{"compound": "Sr2Pd4Ge3Si", "space_group": "P-4m2", "system": "neutral Ge_Pd defect (site 2 of 3), 30-atom supercell, elemental reference states", "method": "optB88-vdW", "remark": "doubtful: it includes the strain energy of another functional's geometry", "formation energy E_f [eV]": 0.80}
{"compound": "Cs2Rh2NiS4", "system": "(110) film, about 8 Å thick (on the ordered crystal's own axes), with Te for the outermost S", "method": "BEEF-vdW", "density of states within about 0.2 eV of the Fermi energy [states/eV per atom]": 0.770, "spin polarization P close to the Fermi level [%]": 6.88, "largest atomic spin magnetic moment [μB]": 0.509}